DFT results

Q: What does HSE06 hybrid DFT give for trigonal Cr2HfSiC4 in P3m1, trigonal?
A: The lowest zone-center optical phonon frequency (negative if imaginary) is 81.85 cm^-1.